PBEsol gives Sn2Ge3STe4 (Cm, monoclinic) a strong optical absorption onset E_onset at 10 μm⁻¹ of 0.763 eV, a power reflection coefficient at 589 nm of 74.56 %, an optical constant n at 589 nm of 3.643, an imaginary refractive index (589 nm) of 5.976, an optical constant n at 193 nm of 1.002 and an imaginary refractive index (193 nm) of 2.031.
r2SCAN gives Cu2HfSe3 (P21/m) a strong optical absorption onset E_onset at 10 μm⁻¹ of 1.876 eV, a power reflection coefficient at 589 nm of 38.30 %, an optical constant n at 589 nm of 3.993, an imaginary refractive index (589 nm) of 0.977, an optical constant n at 193 nm of 2.114 and an imaginary refractive index (193 nm) of 1.617.
WC gives RbAlSe2 (C2/c, monoclinic) a strong optical absorption onset E_onset at 10 μm⁻¹ of 3.749 eV, a power reflection coefficient at 589 nm of 15.07 %, an optical constant n at 589 nm of 2.269, an imaginary refractive index (589 nm) of 0.000, an optical constant n at 193 nm of 2.098 and an imaginary refractive index (193 nm) of 1.783.
PBEsol predicts that Zn2Y3InGe2N8 (C2) has a strong optical absorption onset E_onset at 10 μm⁻¹ of 2.811 eV, a power reflection coefficient at 589 nm of 25.08 %, an optical constant n at 589 nm of 2.993, an imaginary refractive index (589 nm) of 0.190, an optical constant n at 193 nm of 2.145 and an imaginary refractive index (193 nm) of 1.815.
PBEsol gives B4C2SeS (I-4) a strong optical absorption onset E_onset at 10 μm⁻¹ of 3.914 eV, a power reflection coefficient at 589 nm of 26.37 %, an optical constant n at 589 nm of 3.111, an imaginary refractive index (589 nm) of 0.011, an optical constant n at 193 nm of 3.726 and an imaginary refractive index (193 nm) of 2.667.
r2SCAN gives Cu2ZnGa2Se2S3 (Cm, monoclinic) a strong optical absorption onset E_onset at 10 μm⁻¹ of 2.358 eV, a power reflection coefficient at 589 nm of 26.08 %, an optical constant n at 589 nm of 3.044, an imaginary refractive index (589 nm) of 0.345, an optical constant n at 193 nm of 2.567 and an imaginary refractive index (193 nm) of 1.979.
HLE17 gives Cd2TiO4 (P4_322, tetragonal) a strong optical absorption onset E_onset at 10 μm⁻¹ of 3.235 eV, a power reflection coefficient at 589 nm of 16.11 %, an optical constant n at 589 nm of 2.341, an imaginary refractive index (589 nm) of 0.000, an optical constant n at 193 nm of 1.884 and an imaginary refractive index (193 nm) of 1.446.
r2SCAN predicts that BaSnF6 (R-3m, rhombohedral) has a strong optical absorption onset E_onset at 10 μm⁻¹ of 7.098 eV, a power reflection coefficient at 589 nm of 4.206 %, an optical constant n at 589 nm of 1.516, an imaginary refractive index (589 nm) of 0.000, an optical constant n at 193 nm of 1.736 and an imaginary refractive index (193 nm) of 0.007.
HSE12s gives Mg2AsSb3 (Cmc2_1, orthorhombic) a strong optical absorption onset E_onset at 10 μm⁻¹ of 1.091 eV, a power reflection coefficient at 589 nm of 31.06 %, an optical constant n at 589 nm of 2.921, an imaginary refractive index (589 nm) of 1.254, an optical constant n at 193 nm of 1.409 and an imaginary refractive index (193 nm) of 2.210.
r²SCAN+D4 predicts that Bi2Sb2SeTe5 (P2/m, monoclinic) has a strong optical absorption onset E_onset at 10 μm⁻¹ of 1.141 eV, a power reflection coefficient at 589 nm of 61.76 %, an optical constant n at 589 nm of 5.791, an optical constant n at 193 nm of 1.109 and an imaginary refractive index (193 nm) of 1.125.
PBEsol predicts that BaRa2Al3Si3H3 (R3, rhombohedral) has a strong optical absorption onset E_onset at 10 μm⁻¹ of 1.268 eV, a power reflection coefficient at 589 nm of 50.23 %, an optical constant n at 589 nm of 4.877, an imaginary refractive index (589 nm) of 2.158, an optical constant n at 193 nm of 1.147 and an imaginary refractive index (193 nm) of 1.884.
r²SCANh predicts that Cs2Li2TiSe4 (C222, orthorhombic) has a strong optical absorption onset E_onset at 10 μm⁻¹ of 3.465 eV, a power reflection coefficient at 589 nm of 14.03 %, an optical constant n at 589 nm of 2.198, an imaginary refractive index (589 nm) of 0.000, an optical constant n at 193 nm of 1.782 and an imaginary refractive index (193 nm) of 1.229.
HSE06 gives SiP (Pnnm, orthorhombic) a strong optical absorption onset E_onset at 10 μm⁻¹ of 2.430 eV, a power reflection coefficient at 589 nm of 33.51 %, an optical constant n at 589 nm of 3.740, an imaginary refractive index (589 nm) of 0.182, an optical constant n at 193 nm of 2.445 and an imaginary refractive index (193 nm) of 2.836.
HSE06 gives Ca3SbBr3 (Pm-3m) a strong optical absorption onset E_onset at 10 μm⁻¹ of 2.884 eV, a power reflection coefficient at 589 nm of 15.81 %, an optical constant n at 589 nm of 2.320, an imaginary refractive index (589 nm) of 0.000, an optical constant n at 193 nm of 1.735 and an imaginary refractive index (193 nm) of 0.993.
HSE06+D3 gives SnPtS2Se2 (C2/m, monoclinic) a strong optical absorption onset E_onset at 10 μm⁻¹ of 2.167 eV, a power reflection coefficient at 589 nm of 35.12 %, an optical constant n at 589 nm of 3.878, an imaginary refractive index (589 nm) of 0.340, an optical constant n at 193 nm of 2.159 and an imaginary refractive index (193 nm) of 1.716.
PBEsol predicts that AgLiCdSiSeS3 (P1, triclinic) has a strong optical absorption onset E_onset at 10 μm⁻¹ of 2.858 eV, a power reflection coefficient at 589 nm of 23.13 %, an optical constant n at 589 nm of 2.848, an imaginary refractive index (589 nm) of 0.120, an optical constant n at 193 nm of 2.294 and an imaginary refractive index (193 nm) of 1.697.